Computed values

Compound  Space group  Method  Result
Fe1 Mn1 Se4  P2/m, No. 10  r²SCAN+rVV10  logarithmic derivative of the magnetic moment with respect to volume 0.47; bulk modulus B 33.4 GPa
CaTiO3  Imma  DFT-r2SCAN  titanium 3d occupation number per atom 2.0; band center ε_3d − E_VBM of occupied Ti states -3.23 eV; oxygen 2p occupation number per atom 5.1; band center ε_2p − E_VBM of occupied O states -2.15 eV
Na3 Pu3 S8 Te1  R-3m, No. 166  DFT-r2SCAN  magnitude of the Pu spin magnetic moment with spin-orbit coupling 4.56 Bohr magnetons; net spin magnetic moment including spin–orbit interaction 14.55 μB per formula unit
Br1 Cl6 Cs2 Nb1  P-1, No. 2  r²SCAN+rVV10  CBM effective mass 4.60 m_0
Ca6 La1 Te8  Fm-3m, No. 225  r²SCAN+rVV10  Fermi-level DOS projected onto Ca 3d orbitals (per eV per Ca atom) 0.067; Fermi-level DOS projected onto La 5d orbitals (per eV per La atom) 0.064; Fermi-level DOS projected onto La 4f orbitals (per eV per La atom) 0.21; Fermi-level DOS projected onto Te 5s orbitals (per eV per Te atom) 0.004; Fermi-level DOS projected onto Te 5p orbitals (per eV per Te atom) 0.84
KLaFeAmO6  F-43m  DFT-HSE06  calculated band gap 2.4 eV
N5 Nb4  I4/m, No. 87  DFT-r2SCAN  second-order elastic constant C11 548 GPa; second-order elastic constant C12 125 GPa; second-order elastic constant C13 149 GPa; second-order elastic constant C33 684 GPa; second-order elastic constant C44 136 GPa; second-order elastic constant C66 164 GPa
C6 Cr1 Cs2 Li1 N6  P21/c, No. 14  DFT-r2SCAN  nearest-neighbour C–N distance 1.16 Å; nearest-neighbour Cr–C distance 2.04 Å; nearest-neighbour Li–N distance 2.21 Å; nearest-neighbour Cs–N distance 3.39 Å